First-principles data

## YAu2 in I4/mmm
DFT (r2SCAN) results
spin polarisation of the current, negative for the minority spin: 0.00 %
lowest plasma frequency of any direction: 4.82 eV
highest plasma frequency of any direction: 5.14 eV
resistivity times mean free path: 15.9 10⁻¹⁶ Ω m²
resistivity times mean free path, along the best axis: 13.9 10⁻¹⁶ Ω m²
resistivity times mean free path, along the worst axis: 17.1 10⁻¹⁶ Ω m²

## CaZn7O8 in P3m1
DFT (r2SCAN) results
lattice thermal conductivity along a at 300 K by the Boltzmann equation in r2SCAN: 12.71 W/(m K)
lattice thermal conductivity along b at 300 K by the Boltzmann equation in r2SCAN: 12.71 W/(m K)
lattice thermal conductivity along c at 300 K by the Boltzmann equation in r2SCAN: 13.91 W/(m K)
free path beyond which half of the heat is carried at 300 K by the Boltzmann equation in r2SCAN: 41.4 nm
mean lattice thermal conductivity with one isotope of each element at 300 K by the Boltzmann equation in r2SCAN: 13.76 W/(m K)
share of the heat-carrying phonons' scattering that is by four-phonon collisions at 300 K by the Boltzmann equation in r2SCAN: 8.1 %